formula; space group; system; functional; remark; result; lab value
Ni-Cu compound NiCu2; -; film with its surfaces parallel to the (111) planes, ~13 Å thick, outermost Cu replaced by Pt; PBEsol; -; work function 5.6 eV; -
Pt; Fm-3m; (001) surface, 17.6 Å film; PBEsol; -; "mean distance to the nearest neighbour 2.750 Å; distance between the film's outermost nuclei 15.54 Å; shortest distance between two atoms 2.729 Å"; -
B6P; R-3m; -; LDA; doubtful: it includes the strain energy of another functional's geometry; formation energy -0.3 eV per atom; "formation enthalpy -0.19204 eV/atom (298 K, from white phosphorus; uncertainty up to 25 kcal/mol; assumed Debye temperature used, vapour equilibrium)"
TiSnS2Te2; P3m1; neutral tellurium on the sulfur site (TeS) (next to 3 Sn), 24-atom supercell; r²SCAN+D3(BJ); doubtful; density of states within about 0.4 eV of the Fermi level 0.370 states/eV per atom; -
potassium phosphide K3P; P6_3/mmc; (0001) facet, 5.1 Å thick layer; PBEsol; -; theoretical smallest direct gap 0.392 eV; -
Ge4SSe2Te; Pm; neutral germanium on the tellurium site (GeTe), 32-atom supercell, elemental reference states; SevenNet-l3i5 (machine-learned potential); doubtful: it includes the strain energy of another functional's geometry; formation energy 1.0 eV; -
Mg7ZnO8; Cmmm; neutral Mg vacancy (site 3 of 4), 64-atom cell; WC; -; "net spin moment of the cell 1.984 μB; largest spin moment on one atom 0.230 μB"; -
Ta3Nb3PN5; C2; -; PET-OMat-S (machine-learned potential); -; "shear modulus (Hill average) 167.9 GPa; Young's modulus (Hill average) 421.1 GPa; highest zone-centre vibration of the computed cell 554.5 cm⁻¹; energy of mixing from TaNbP2 and TaNbN2 in the C2 structure 167.7 meV/atom; Poisson's ratio (Hill average) 0.254; longitudinal speed of sound in a polycrystal 6.889 km/s"; -